DFT results

According to r2SCAN, Zr2FeIn in P4/mmm (remark: doubtful: it relaxed to a cell whose proportions differ from the given one's by over 8%) has a calculated energy gap of 0.0 eV.
According to revTPSS, Zn2Sb2O7 in C2/m has a calculated energy gap of 1.8 eV.
According to HSE06, FeMg6Ge2 in P-62m (-1.5% biaxial strain in the (11-20) plane) has a calculated energy gap of 0.0 eV.
At the HSE03+SOC level, BaCuSO in Pmmm (-1.5% uniaxial strain along [001]) shows a calculated energy gap of 0.0 eV.
According to HSE06, Mn2Ir3Ge in P6_3/mmc (remark: not the ground state) has a calculated energy gap of 0.0 eV.
According to vdW-DF2, InCuS in R-3m has a calculated energy gap of 0.0 eV.
At the HSE06+D3(BJ) level, B2Br3I3 in P-6 (at 3 GPa) shows a calculated energy gap of 3.2 eV.
According to PBEsol+D3(BJ), NpSi3 in P4/mmm (+1.6% biaxial strain in the (001) plane) has a calculated energy gap of 0.0 eV.